DFT results

[r2SCAN] Sn₃TaO₈ (tin tantalum oxide) [#71]: magnetic moment per atom = 0.00 μ_B/atom
[Meep, on r2SCAN+U with the gap of HSE06] Ni₃O₄ (nickel oxide) [#65]: WGP extinction ratio at 365 nm = 15.0 dB, wire-grid transmittance T at λ = 365 nm = 75 %
[r2SCAN] Ni3Rh8 [C2/m]: mean atomic volume = 13.1 Å^3/atom
[TASK] 2H-tungsten diselenide: calculated offset of the lowest direct gap above the band gap from the TASK meta-GGA = 0.36 eV
[r2SCAN's bands fitted to HSE06's (with spin-orbit coupling)] cesium magnesium tribromide (CsMgBr₃) [#221], temperature: 600, bands: hse06, doping: 21: bandgap of the input band structure (HSE06 with spin-orbit coupling, negative if the bands overlap) = 3.69 eV
[HSE06] (C₂H₆)(CH₄)(HCl)₂(PCl₂F) [#1]: calculated E_gap = 6.07 eV
[r2SCAN] SrNb2O4 [Pbcm], (010) surface: VBM depth below vacuum = 2.43 eV
[r2SCAN] Sc₂MoB₅ (scandium molybdenum boride) [#63], (111) face: surface formation energy = 2.68 J m-2
[r2SCAN+rVV10] Hg₂CdSeS₂ [#36]: magnetic moment per atom = 0.00 μ_B/atom
[r2SCAN+rVV10] ordered Rb₁.₅K₀.₅LiYOF₅ [#15], (111) face: surface formation energy = 0.42 J m-2
[HSE06] La₂CuFeO₆ (lanthanum copper iron oxide) [#148]: magnetic moment per atom = 0.30 μ_B/atom
[HSE06] ordered Na₃Ba₀.₅Ca₁.₅NbP₄ [#164]: magnetic moment per atom = 0.00 μ_B/atom
[HSE06] LiBa₃Ru₂O₉ (lithium barium ruthenium oxide) [#63]: calculated E_gap = 0.53 eV
[r2SCAN+D4] zirconium monotelluride (ZrTe) [#129]: shear modulus of elasticity = 35 GPa, elastic modulus = 86 GPa
[Boltzmann equation in r2SCAN+U] BaSrCu12O8 [P3121], temperature: 300: mean relative phonon linewidth at room temperature (BTE, r2SCAN+U) = 3.39 %, relative contribution of phonon coherences to the lattice thermal conductivity at room temperature (BTE, r2SCAN+U) = 55.19 %
[HSE06] BaHg2Zn2S5 [P2221]: calculated direct band gap = 2.02 eV
[r2SCAN] ruthenium arsenide (RuAs) [#194], (202̄3) face (remark: perhaps lowered by a distortion): surface formation energy = 0.88 J m-2
[r2SCAN+rVV10] ordered Hg₀.₅Cd₀.₂₅Zn₀.₂₅Se [#82], temperature: 300: maximum directional lattice thermal conductivity at room temperature from the Boltzmann transport equation with r2SCAN = 0.58 W/mK, isotopically pure average lattice thermal conductivity at room temperature (r2SCAN, BTE) = 0.57 W/mK, r2SCAN+rVV10 four-phonon scattering fraction for heat-carrying modes at room temperature = 37 %, Λ50 at room temperature (phonon BTE, r2SCAN) = 6.8 nm, phononic thermal conductivity κph parallel to the crystallographic a axis at room temperature from the BTE at the r2SCAN level = 0.58 W/mK, r2SCAN lattice thermal conductivity κL in the b direction at room temperature from the phonon Boltzmann equation = 0.58 W/mK
[HSE06] ordered Sb₂Se₂.₂₅S₀.₇₅ [#2]: calculated E_gap = 1.48 eV
[r2SCAN] Bi₄W₂O₁₁Te [#13], (100) face (remark: may be polar): surface formation energy = 1.20 J m-2
[r2SCAN] Y3Co2B2N3 [I4/mmm]: magnetic moment per atom = 0.00 μ_B/atom
[r2SCAN] ThMo2Ge2 [Imma]: ΔHf = -0.32 eV/atom
[r2SCAN] CoScI (cobalt scandium iodide) [#216]: largest site-resolved magnetic moment = 0.62 μ_B, saturation magnetisation μ_0M_s = 0.12 T, abs((N_↑ − N_↓)/(N_↑ + N_↓)) at EF = 22 %, E(lowest non-FM order) − E(FM) = 14 meV per magnetic atom
[PBE0] LuSc₃O₆ (lutetium scandium oxide) [#206]: ion-clamped dielectric constant = 3.86, lowest optical phonon frequency at Γ = 86 1/cm, top of the phonon spectrum at Γ with the LO–TO correction applied = 709 1/cm